{"formula": "Se diffusion along the Σ9 (221)[1-10] symmetric tilt grain boundary in fcc Ag", "xc": "DFT (PBEsol)", "remark": "the same calculation in r2SCAN missed its lab check", "E_seg relative to the most stable bulk Ag site (negative = bound) [eV]": -0.36}